First-principles data

amorphous phase of InGaZnO4 (270 K/ps quench), O atom (bonded to 1 Ga and 3 Zn; 2.64 Å from the defect) at an O vacancy holding one H (charge -1; as H on metal; the missing O was bonded to 1 In, 1 Ga and 2 Zn; nearest metals Zn at 1.8 Å, In at 2.0 Å, Ga at 2.2 Å, Zn at 2.3 Å and In at 3.4 Å) by r2SCAN (remark: not checked against measurements; a learned potential made the glass; it may ionize in a larger cell; metals trap two of the electrons, and in HSE06 such forms are almost never as stable as charge +1; includes a lasting rearrangement of the glass; without the cell's charged background, about 0.2 eV higher per unit of positive charge; with the core hole its sign may differ) → initial-state O 1s core-level binding energy shift relative to the O average in the defect-free film -0.05 eV, defect-induced initial-state shift in the O 1s binding energy of the same atom -0.29 eV